Simulation summary

With r²SCAN, we obtain for NaCuSnS3 [P21/m] a mean Bader charge (Na) of 0.87 e, a mean Bader charge (Cu) of 0.50 e, a mean Bader charge (Sn) of 1.64 e and a mean Bader charge (S) of -1.00 e.

Calculations on rhombohedral MgTiNi₂Sn₂ [R3m] with r²SCAN yield a mean Bader charge (Mg) of 1.58 e, a mean Bader charge (Ti) of 1.40 e, a mean Bader charge (Ni) of -1.15 e and a mean Bader charge (Sn) of -0.34 e.

Calculations on tetragonal YbCuSb₂ [P4/nmm] with r²SCAN yield a mean Bader charge (Yb) of 1.43 e, a mean Bader charge (Cu) of -0.15 e and a mean Bader charge (Sb) of -0.64 e.

Calculations on tetragonal BaSrH₂Cl₂ [P4mm] with r²SCAN yield a mean Bader charge (Ba) of 1.51 e, a mean Bader charge (Sr) of 1.59 e, a mean Bader charge (H) of -0.72 e and a mean Bader charge (Cl) of -0.83 e.

Calculations on Mg14MnBi [Amm2] with r²SCAN yield a mean Bader charge (Mn) of -2.88 e and a mean Bader charge (Bi) of -2.23 e.

With r2SCAN+rVV10, we obtain for rhombohedral ordered Hg₀.₅Cd₀.₅Se [R3m] a mean Bader charge (Hg) of 0.43 e, a mean Bader charge (Cd) of 0.81 e and a mean Bader charge (Se) of -0.62 e.

Calculations on monoclinic Zr₃Au₄Ge₄ [Pm] with r²SCAN yield a mean Bader charge (Zr) of 1.60 e, a mean Bader charge (Au) of -0.82 e and a mean Bader charge (Ge) of -0.37 e.

With r2SCAN+rVV10, we obtain for tetragonal Ba₂CaPd₄Sb₃ [P4̄m2] a mean Bader charge (Ba) of 1.25 e, a mean Bader charge (Ca) of 1.32 e, a mean Bader charge (Pd) of -0.73 e and a mean Bader charge (Sb) of -0.30 e.